Within harmonic transition-state theory on rev-vdW-DF2, the Langmuir–Hinshelwood reaction between Mo(NH)Cl4* and H* giving Mo(NH)Cl3* and HCl* on Mo/N-terminated beta-Mo2N(001) (remark: this method missed its lab check on barriers; the program warned about an electronic state; close to its periodic image, so may depend on the cell's size; only an estimate, as no saddle converged) is found to have a log10 of the backward rate constant in s⁻¹ (300 °C, per site at unit coverages) of -2.7.

Within r²SCAN+rVV10, a freestanding MgO thin film with (210) surfaces and 16 cation layers derived from the Fm-3m rocksalt structure ((2×1) cell, 2 H2O(ads)/39 Å² on each side) (remark: not checked against measurements) is found to have a mean cation Bader charge in cation layer 1 (counted from the surface, mean of both faces) of 1.67 e, a mean cation Bader charge in cation layer 2 (counted from the surface, mean of both faces) of 1.68 e, a mean cation Bader charge in cation layer 3 (counted from the surface, mean of both faces) of 1.67 e, a mean cation Bader charge in cation layer 4 (counted from the surface, mean of both faces) of 1.67 e, a mean cation Bader charge in cation layer 5 (counted from the surface, mean of both faces) of 1.67 e and a mean cation Bader charge in cation layer 6 (counted from the surface, mean of both faces) of 1.67 e.

Within HSE06, a substitutional fluorine impurity (F_O) in an amorphous oxide of In and Zn in the atomic ratio 1:3 (where the host O had bonds of 2.02 Å to Zn and 2.11, 2.11 and 2.45 Å to In, Fermi level at the bottom of the conduction band, with respect to 1/2 F2 and 1/2 O2) (remark: a learned potential made the glass; not checked against measurements; one site in one model) is found to have a formation energy (charge +1) of -1.33 eV.

polar Pca2₁ HfO2 containing Be on 3.12% of cation sites together with compensating O-site vacancies on 1.56% of O sites (unstressed, disorder represented by a single Hf31BeO63 quasirandom cell) was studied in HSE06 (remark: not checked against measurements), where its Hill bulk modulus equals 202 GPa and its Hill shear modulus equals 107 GPa.

An ordered monolayer of the alkyne C10H18 (R-C≡CH → RCC* + ½ H2, R = octyl) on Mo(110) (clean surface) (Γ = 4.77 molecules nm⁻², 1/cell) was studied in rev-vdW-DF2 (remark: this kind of calculation missed its lab check; such changes were mostly too negative), where its change in work function on coating equals -0.91 eV.

The etch step (*O)3Si(OH) + HCl(g) + H2O(g) → (*O)3SiCl + H2O(g) + H2O(g) (HCl replacing OH, with H2O as the proton's relay) on hydroxylated α-cristobalite SiO2(101) surface with a single-silanol density of 4.9 OH/nm² (periodic surface cell, 1.63 nm² in area) was studied in HSE06-D3(BJ)//r²SCAN+rVV10 (remark: r2SCAN+rVV10 missed its lab check on barriers; a higher saddle may lie on the way; the saddle covers only a later part of the step; the saddle covers only part of the step), where its reverse barrier (from the adsorbed products) equals 0.37 eV.

Within r²SCAN, a Ta_Al center in wurtzite aluminum nitride (charge state 0, 2 unpaired spins) is found to have a distance from Ta to N (the 3 nearest N) of 2.05 Å, a stretching force constant between Ta and N (the 3 nearest N) of 14.2 eV/Å², a distance from Ta to N (the 4th nearest N) of 2.21 Å and a stretching force constant between Ta and N (the 4th nearest N) of 7.1 eV/Å².

A surface O atom (bonded to H and Ga, and to Mo of the adsorbate; 0.4 Å below the adsorbate-free surface's top heavy atom) beside the adsorbed product of the step O-H* + MoO2Cl2 → O-MoO2Cl* + HCl on amorphous InGaZnO4 with 6.9 OH per nm² (coverage 0.86 per nm²) was studied in r²SCAN on r²SCAN+rVV10 geometries (remark: one small patch, and a learned potential made the glass; the surface is metastable, as it has a lower form; the product may have lower forms), where its Bader charge of O (ground state) equals -1.29 e and its Bader charge of O (with the core hole, counting its charge) equals -0.98 e.

Within harmonic transition-state theory on RPBE//rev-vdW-DF2, the decomposition of SiH2I* into SiHI* and H* over Ni/Si-terminated NiSi(010) (lattice constants ordered b < a < c) (remark: the barrier may be too low, as DFT didn't follow the whole path) is found to have a log10 of the forward rate constant in s⁻¹ (200 °C) of 9.3, a log10 of the forward rate constant in s⁻¹ (300 °C) of 9.9, a log10 of the forward rate constant in s⁻¹ (400 °C) of 10.4 and a log10 of the backward rate constant in s⁻¹ (300 °C, per site at unit coverages) of 4.8.

Within HSE06//r²SCAN+rVV10, a rearranged hexagonal La2O3(0001) surface, hydroxylated with OH groups, with 5.0 Br/nm² substituted one-for-one for OH (periodic surface cell, 1.20 nm² in area) (remark: a rebuilt layer, which a real surface needn't reach) is found to have a highest occupied level of the slab's upper half (relative to vacuum) of -7.47 eV and a lowest unoccupied level of the slab's upper half (relative to vacuum) of -2.67 eV.

Within r²SCAN, a substitutional vanadium impurity at the Si site adjacent to F in an interstitial position in 4H-silicon carbide (4H polytype, charge +1, Cs symmetry, atom: the defect's F, with 1 C and 1 V as neighbours) (remark: further local modes may be missing) is found to have a single-atom (Einstein) wavenumber (stiffest axis, with all other atoms held) of 776 cm-1, a single-atom (Einstein) wavenumber (middle axis, with all other atoms held) of 247 cm-1 and a single-atom (Einstein) wavenumber (softest axis, with all other atoms held) of 174 cm-1.

Within r²SCAN ΔSCF on r²SCAN+rVV10 geometries, an I atom (bonded to Hf, and to Al and 2 Ru of the surface; one of 2 alike) of intact adsorbed HfI4 on bare RuAl (110) substrate (adsorbed at a surface density of 1.00 × 10¹⁴ per cm²) (remark: not checked against measurements; partly dissociated, with a bond stretched by over 18%) is found to have a core-level I 3d5/2 binding-energy shift (relative to I bonded to Hf in gaseous HfI4, after adding the adsorbate-free surface's work function) of -1.68 eV, an initial-state part of the I 3d5/2 shift (relative to I bonded to Hf in gaseous HfI4, after adding the adsorbate-free surface's work function) of 0.79 eV and a final-state (screening) part of the I 3d5/2 shift (relative to I bonded to Hf in gaseous HfI4, after adding the adsorbate-free surface's work function) of -2.47 eV.